First-principles data

## Ca₂Ag₄InSn₃ [P4̄m2]
r2SCAN results
unscreened plasma energy of free electrons: 4.99 eV
least unscreened plasma energy over polarisations: 4.16 eV
lowest plasmon: 11.18 eV
plasmonic quality −ε1/ε2 at 633 nm: 0.67
sunlight absorbed by an opaque piece: 36 %
daylight through a 10 nm film: 39 %